DFT results

transition structure of aqueous Al-N bond scission by water in the AlCl₂(H₂O)-NH₂ cluster representing AlN, 3 further explicit waters, in pure water, hydrolysis; at this point: Al-N breaks / ωB97M-V/SMD//B3LYP-D4 / Al–N(leaving group) Wiberg bond index 0.11 / IAO atomic charge at the Al centre 1.22 e / IAO atomic charge on the departing N atom -0.84 e